DFT results

At the r²SCAN level, Si_{As} in SrPd₂SnAs in Cmme (substitution level 1/6) shows a density of electronic states g(E) within roughly 0.4 eV on either side of the Fermi level of 0.459 states/eV per atom.

At the HSE06 level, Zn_{Mg} in MgGa₂ in I4/mmm (substitution level 1/9) shows a density of electronic states g(E) within roughly 0.4 eV on either side of the Fermi level of 0.347 states/eV per atom.

According to mBEEF, a neutral Li interstitial in Al3N2As in P3m1 (36-atom cell) has a density of electronic states g(E) within roughly 0.4 eV on either side of the Fermi level of 0.097 states/eV per atom.

According to PBEsol, In substituting for Si in Ti5Ge2Si in Fmmm (1 in 4) has a density of electronic states g(E) within roughly 0.4 eV on either side of the Fermi level of 1.055 states/eV per atom.